Computed values

1. Al2PAs (P3m1), Ge substituting for P, under +1.2% of biaxial strain in the (0001) plane, 1 in 9: DFT (PBE) lattice parameter a 4.011 angstrom, c-axis length 6.520 angstrom, mean dopant–neighbour distance over the 4 closest atoms 2.477 angstrom, atomic volume change ΔΩ/Ω0 0.525 %